DFT results

| crystal | symmetry | functional | mean atomic volume [Å3/atom] |
|---|---|---|---|
| Ti2ZnSn | P4/mmm | DFT (LDA) | 16.2 |
| CsAgI2 | #129 | SevenNet-0 (machine-learned potential) | 44.7 |